Task: estimate the HSE06 ΔSCF on r2SCAN+rVV10 geometries result for a surface Zr atom (bonded to 6 O, and to Br of the adsorbate; 1.3 Å below the adsorbate-free surface's top heavy atom; one of 3 alike) beside reacted SiBr4 (split into Br3Si (on O and Zr) and Br (on Zr)) on clean monoclinic ZrO2(-111) slab (coverage 0.75 per nm²) (remark: its lab check passed, but had no case like this; other products may be lower; less sure for a transition metal in a compound).
Answer: core-level Zr 3d5/2 binding-energy shift (relative to the substrate's own line) -0.04 eV